Compound & Space group & Case & Theory & Remark & Result \\
\hline
Ba$_4$Mg$_4$AsP$_3$O$_2$ & Amm2, orthorhombic & -4.5% biaxial strain in the (010) plane, other dimensions held & PBEsol & doubtful: two programs disagree under PBEsol & strain energy 41.95 meV atom⁻¹ \\
ScZr2In3 & Cmmm & -1.2% biaxial strain in the (010) plane & MACE-MPA-0 (machine-learned potential) & - & strain energy 2.577 meV atom⁻¹; avg. in-plane stress (+ = tension) -1.571 GPa \\